DFT results

Task: estimate the LAK on r²SCAN geometries result for a Ga atom (bonded to 5 O; to 6 O without the defect; 1.98 Å from the defect) at an O vacancy (charge +2; the missing O was bonded to 3 Ga; nearest metals Ga at 2.0 Å, Ga at 2.1 Å, Ga at 2.7 Å, Ga at 2.9 Å and Ga at 3.3 Å) in amorphous Ga-Zn oxide (Ga:Zn = 5:1) (remark: such values missed their lab check; a learned potential made the glass; includes a lasting rearrangement of the glass).
Answer: ⁷¹Ga C_Q -17.7 MHz

Q: What does HSE06 on r²SCAN geometries give for a Ga atom (bonded to 5 O; 3.47 Å from the defect) at an O vacancy holding one H (charge -1; as H on metal; the missing O was bonded to 3 Ga and 1 Zn; nearest metals Ga at 1.5 Å, Ga at 1.8 Å, Zn at 2.2 Å, Ga at 2.4 Å and Zn at 3.4 Å) in a-InGaZnO (In:Ga:Zn = 1:4:1) (remark: such values missed their lab check; a learned potential made the glass; it may ionize in a larger cell; metals trap two of the electrons, and in HSE06 such forms are almost never as stable as charge +1)?
A: The ⁷¹Ga C_Q is -15.4 MHz.

Task: estimate the LAK on r²SCAN geometries result for a Ga atom (neighbours O at 1.78, 1.85 and 1.95 Å; H at 1.53 Å; nearest metal Ga at 3.17 Å; 1.53 Å from the defect) at an O vacancy holding two H (charge 0; as two H on metals; the missing O was bonded to 1 In and 2 Ga; nearest metals Ga at 1.6 Å, Ga at 2.1 Å, In at 2.4 Å, Ga at 3.2 Å and Ga at 3.6 Å) in amorphous indium-gallium oxide (1:5 In:Ga) (remark: such values missed their lab check; a learned potential made the glass; the sign means little, as η is near 1).
Answer: ⁷¹Ga C_Q -27.1 MHz and electric-field-gradient (EFG) asymmetry η 0.95

Task: estimate the LAK on r²SCAN geometries result for a Ga atom (bonded to 4 O and 1 H; to 4 O without the defect; 1.89 Å from the defect) at interstitial H (charge -1; as H on metal; nearest metals Ga at 1.7 Å, Ga at 1.9 Å, Ga at 2.8 Å, Ga at 3.2 Å and Ga at 3.3 Å) in amorphous Ga2O3 (remark: such values missed their lab check; a learned potential made the glass; usually not the lowest form at this charge).
Answer: ⁷¹Ga C_Q 11.2 MHz